1. CH3C(O)CHO* → CH3C(CH)O* + O* on Cu(111): RPBE//rev-vdW-DF2 energy of the transition state relative to the gas-phase reactant 1.55 eV
2. hydroxylated α-Al2O3(0001) surface with 15.3 bridging OH groups per nm², C atom (in C5HF6O2, which has no bond to the surface; bonded to O and 2 C; one of 2 alike) of reacted hexafluoroacetylacetone (enol) (split into C5HF6O2 (with no bond to the surface) and H (on O)), coverage 0.73 per nm²: r²SCAN+rVV10 (remark: other products may be lower) bond length C-O 1.24 Å, shortest bond length C-C 1.41 Å, longest bond length C-C 1.55 Å, height above the adsorbate-free surface's top heavy atom 3.2 Å
3. otherwise H-terminated Si(110), reaction SiHCl3(g) → SiHCl2* + Cl* (dissociative adsorption) at two top atoms that surface each other across a trough (bare Si and bare Si), 1.25 nm² cell: transition-state theory on r²SCAN+rVV10 (remark: this method missed its lab check on barriers) log10 of the rate of crossing the barrier in s⁻¹ (from the gas at 1 Torr, per free site, 400 °C) 0.2, log10 of the rate of crossing the barrier in s⁻¹ (from the gas at 1 Torr, per free site, 600 °C) 0.6, log10 of the rate of crossing the barrier in s⁻¹ (from the gas at 1 Torr, per free site, 800 °C) 0.8, log10 of the rate of crossing the barrier in s⁻¹ (from the gas at 1 Torr, per free site, 1000 °C) 1.0, log10 of the rate constant of crossing the barrier in s⁻¹ (from the adsorbed state, 400 °C) 9.2, log10 of the rate constant of crossing the barrier in s⁻¹ (from the adsorbed state, 600 °C) 9.9
4. the gas-phase reaction Mo(MeCp)(CO)(NO) + B(OH)(OSiH3)2 → MoH(OB(OSiH3)2)(MeCp)(CO)(NO), second reactant: a molecular model of boron's hydroxyl; surface modeled: silica: PBE0-D3(BJ)//ωB97X-D3(BJ) (remark: not checked against measurements) activation enthalpy at 298 K (from separated reactants, singlet path) -19.3 kJ/mol
5. a-BN with sp² hybridization, reaction B-N + NH3 → B-NH2 + H-N of one molecule with one B-N bond, at one 1.51 Å bond picked for a low transition state and for a low product, with the attacked B bonded to 3 N, and the leaving N to 3 B at angles of 105° and 135° to the bond: PBE0-D3(BJ) on r²SCAN+rVV10 geometries (remark: barely checked against measurements; the glass is a bond-switching model; probably about 0.2 eV too low, to judge by coupled cluster on molecules; the highest of 2 saddles) transition-state energy (relative to the free gas and the empty glass) -0.65 eV
6. O atom occupying a grain-boundary interstice in hcp Ru, asymmetric 86° boundary, (8 -9 1 5)/(4 -3 -1 -15), site ranked 2 of 143 from the most stable by a learned potential, 0.97 solute atoms per nm²: r2SCAN meta-GGA (remark: not checked against measurements) segregation energy from its most stable site in bulk Ru (negative if bound) -2.11 eV
7. gas-phase dissociative ionization e⁻ + GeMe2I → GeMeI + CH3⁺ + 2 e⁻: CCSD(T)//ωB97X-D3(BJ) (remark: not checked against measurements) thermochemical threshold energy at 0 K 11.55 eV
8. CHCHCHC adsorbed on the (111) facet of CoSi2 with Si as the terminating layer: RPBE//rev-vdW-DF2 (remark: the same calculation in rev-vdW-DF2 missed its lab check) formation energy (against CH4(g) and H2(g)) 6.24 eV
9. Langmuir–Hinshelwood reaction AlH3* + Ti(N(CH3)2)2Cl2* → AlH3Cl* + Ti(N(CH3)2)2Cl* on the Al-terminated (110) facet of γ-phase TiAl: harmonic transition-state theory on optB88-vdW//rev-vdW-DF2 (remark: the same calculation in rev-vdW-DF2 missed its lab check on barriers; a bond is so stretched that an adsorbate may be little more than its pieces; further bonds break past the saddle) log10 of the backward rate constant in s⁻¹ (300 °C, per site at unit coverages) 0.0
10. gas-phase reaction TaCl4(OSiH3) → TaCl4 + OSiH3: a collision-limit estimate on CCSD(T)//PBE0-D3(BJ) (remark: not checked against measurements) log10 of an upper bound on the high-pressure rate constant in s⁻¹ (200 °C) -32.0, log10 of an upper bound on the high-pressure rate constant in s⁻¹ (300 °C) -23.1, log10 of an upper bound on the high-pressure rate constant in s⁻¹ (400 °C) -16.9
11. gaseous GeCl3(OEt), name: trichloro(ethoxy)germane: binary-encounter-Bethe (BEB) theory on Hartree-Fock orbitals with an ωB97M-V threshold (remark: not checked against measurements) peak total electron-impact ionization cross section 17.7 Å², electron energy at the peak of the ionization cross section 76 eV
12. gas-phase formation of Ti(C2H5)I3 and Zn(C2H5)I from TiI4 and Zn(C2H5)2 via ligand exchange: ωB97X-D3(BJ) Ti-C distance (new bond in the first product) 2.01 Å, Ti-C Mayer bond order (new bond in the first product) 1.17, Hirshfeld charge on the Ti in the first product 0.27 e, Zn-I distance (new bond in the second product) 2.42 Å, Zn-I Mayer bond order (new bond in the second product) 1.10, Hirshfeld charge on the Zn in the second product 0.45 e
13. polar Pca2₁ phase of Hf0.5Zr0.5O2 with 3.12 cat.% La and F on 1.56% of anion sites, stress-free, one quasi-random Zr16Hf15LaO63F cell: r²SCAN+rVV10 effective coordination number of La 7.0, mean bond length of La 2.358 Å, effective coordination number of Hf 6.8, mean bond length of Hf 2.135 Å, effective coordination number of Zr 6.7, mean bond length of Zr 2.146 Å
14. α-cristobalite SiO2(101) with 4.9 Q3 silanols (single Si-OH) per nm², reaction O-H* + O-HfCl3* → (O)2HfCl2* + HCl (later ligand exchange; following O-H* + HfCl4 → O-HfCl3* + HCl; the grafted Hf is bonded to one O and one OH of the surface), 1.63 nm² cell: r²SCAN+rVV10 H-Cl distance at the transition state (a bond that the reaction forms) 1.44 Å, Hf-O distance at the transition state (a bond that the reaction forms) 2.05 Å, O-H distance at the transition state (a bond that the reaction breaks) 1.36 Å, Hf-Cl distance at the transition state (a bond that the reaction breaks) 2.80 Å, lower bound on the transition state's imaginary frequency 307 cm-1
15. additional N atom in a-WN, in one cell, at the highest saddle of the easiest endless path, with nearby atoms W 1.95, W 2.01, W 2.08, N 2.16, W 2.26 Å away: r2SCAN meta-GGA (remark: a learned potential made the glass) Bader charge of N -1.39 e, rough partial volume of N 1.4 Å³, largest displacement of a host atom (one of N) 1.61 Å
16. elementary step PH3* + * → PH2* + H* on Mo3Si(110) with Si termination: harmonic transition-state theory on optB88-vdW//rev-vdW-DF2 (remark: the same calculation in rev-vdW-DF2 missed its lab check on barriers) log10 of the forward rate constant in s⁻¹ (200 °C) 7.8, log10 of the forward rate constant in s⁻¹ (300 °C) 8.6, log10 of the forward rate constant in s⁻¹ (400 °C) 9.1, log10 of the backward rate constant in s⁻¹ (300 °C, per site at unit coverages) 11.1, log10 of the reaction probability per collision from the gas (300 °C) 0.0
17. gas-phase dissociation TeH(SiMe3)⁻ → Te(SiMe3)⁻ + H: ωB97M-V//ωB97X-D3(BJ) (remark: not checked against measurements; the ion is at best metastable) dissociation energy at 0 K 0.30 eV
18. non-crystalline AlF3, reaction Al(C2H5)3* → Al vacancy + Al(C2H5)3(g) at a top Al atom (originally bonded to 5 F), 1.39 nm² cell: ωB97M-V//r²SCAN+rVV10 (remark: not checked against measurements; a state may be metastable; one site of one small amorphous model) desorption energy of the etch product 2.15 eV
19. shorted Hf0.5Zr0.5O2-based FeCAP (Pca21 phase, (111) orientation) with Rh(111) electrodes, 6 cation planes thick, ordered alloy, fcc Rh strained to fit the film, abrupt single-domain model, polarization counted from cubic fluorite: r²SCAN+rVV10 (remark: this method missed its lab check; includes any change in the interface's bonding) change in the electron barrier on polarization switching (pointing away from the electrode minus toward it) -0.10 eV, change in the electron barrier on polarization switching (pointing away from the electrode minus toward it, scaled to a thick film) -0.09 eV, effective screening length -0.013 Å
20. layered hexagonal (held flat) GaN with Sc on 50% of the cation sites, clamped to the wurtzite phase's (0001) plane at +2% biaxial strain, one quasi-random Ga24Sc24N48 cell: HSE06 on r²SCAN+rVV10 geometries (remark: not checked against measurements) highest filled level relative to the wurtzite film's (aligned at the anions) 0.57 eV, lowest empty level relative to the wurtzite film's (aligned at the anions) -0.37 eV
21. clean (110) surface of molybdenum, reaction GaMe3 → C3H8Ga* + H* (by C-H scission; GaMe3 = trimethylgallium) at a full inhibitor layer of butanethiol (bound by BuSH → C4H9S* + ½ H2; 5.9 per nm²), less one molecule per cell,, 1.54 nm² cell, gas at 10 Pa: transition-state theory on optB88-vdW//r²SCAN+rVV10 (remark: not checked against measurements; assumes that the H is carried off; from a constrained structure, not a true saddle; other bonds change too; the top may be a constrained point on the way into the layer; with estimated vibrations) log10 of the net rate per site in s⁻¹, ignoring competing reactions (150 °C) -8.3, log10 of the net rate per site in s⁻¹, ignoring competing reactions (250 °C) -6.7, log10 of the net rate per site in s⁻¹, ignoring competing reactions (350 °C) -5.6
22. surface reaction MoO(NH3)Cl4(ads) → MoO(HCl)(NH2)Cl3(ads) on Mo/N-terminated β-Mo2N(001): harmonic transition-state theory on rev-vdW-DF2 (remark: this method missed its lab check on barriers; a lower minimum than the products' lies just after the saddle) log10 of the backward rate constant in s⁻¹ (300 °C) 11.3
23. atomic O adsorbed on bare hexagonal La2O3(0001), coverage 0.83 per nm²: r²SCAN+rVV10 (remark: not checked against measurements) adsorption energy (negative if bound) -2.84 eV, adsorption energy (against half a free O2 molecule) -0.01 eV
24. amorphous Si3N4 with 4.3 NH2 and 4.3 NH per nm², reaction N-H* + Mo(NMe2)4 → N-Mo(NMe2)3* + HNMe2 (Mo(NMe2)4 = tetrakis(dimethylamido)molybdenum) at a full inhibitor layer of acetic acid (bound by AcOH + NH2* → C2H3O2* + NH3; 4.3 per nm²), less one molecule per cell,, 1.16 nm² cell, gas at 10 Pa: transition-state theory on r²SCAN+rVV10 (remark: not checked against measurements; its edge-sharing tetrahedra may be unusually reactive; its electronic state is in doubt; one patch of a glass that a learned potential made; the slab has a lower form; with estimated vibrations) log10 of the net rate per site in s⁻¹, ignoring competing reactions (150 °C) -15.2, log10 of the net rate per site in s⁻¹, ignoring competing reactions (250 °C) -13.3, log10 of the net rate per site in s⁻¹, ignoring competing reactions (350 °C) -11.9